First-principles data

LuFeGe₂ (Cmcm), (001) biaxial strain, ε_∥ = -4.5%, ε_⊥ = 0
functional: HSE06
remark: doubtful: the k-mesh, or the interpolation on it, may be too coarse
density of states N(E) averaged over approximately E_F ± 0.2 eV: 0.525 states/eV per atom

LaCeCu₂Si₂ (P3̄m1)
functional: HISS
density of states N(E) averaged over approximately E_F ± 0.2 eV: 0.227 states/eV per atom
spin polarization near E_F: 19.86 %
largest local magnetic moment (spin contribution): 0.987 Bohr magnetons

CoNiSi₂ (P2₁)
functional: LDA (VWN)
density of states N(E) averaged over approximately E_F ± 0.2 eV: 0.404 states/eV per atom

Ga2NAs (R3m), +1.6% biaxial strain in the (0001) plane, other dimensions held
functional: PBEsol
density of states N(E) averaged over approximately E_F ± 0.2 eV: 0.132 states/eV per atom
energy difference ΔE with respect to the unstrained lattice: 5.581 meV atom⁻¹
mean in-plane stress (negative in compression): 3.235 GPa